First-principles data

Formula	Symmetry	Method	Remark	Result	expt.
triclinic tantalum diarsenide	No. 2	r2SCAN meta-GGA	-	lattice constant a 3.419 Å; lattice constant b 4.987 Å; lattice constant c 7.033 Å; density 10.13 g/cm³; mean distance to the nearest neighbour 2.603 Å; mean distance from As to its 5 nearest neighbours 2.693 Å	TaAs2 (NbAs2 type, C2/m): density 10.34 g/cm³ (X-ray density, X-ray diffraction)
cubic magnesium orthosilicate	No. 227	DFT-LDA	doubtful: it includes the strain energy of another functional's geometry	energy of formation -3.19 eV per atom	formation enthalpy -512 kcal/mol (spinel, 298 K)
Ag2In2SSe3	C2	PET-OMAD-S (machine-learned potential)	-	volume 26.3 Å³ per atom	-
K2NaLiCu4Se4	C2/m	r2SCAN meta-GGA	-	volume 21.1 Å³ per atom	-